rVV10 run on niobium vanadium telluride (Nb₃VTe₈) (R3̄m, No. 166) (remark: not the ground state; without LO-TO splitting) finished: highest Γ-point phonon frequency = 246 cm-1
HSEsol run on intermetallic Y₃Zn₂Al₃ (Cmcm, No. 63), (110) face, d_slab = 8.1 Å (remark: doubtful: it includes the strain energy of another functional's geometry) finished: surface energy γ = 1.51 J m⁻²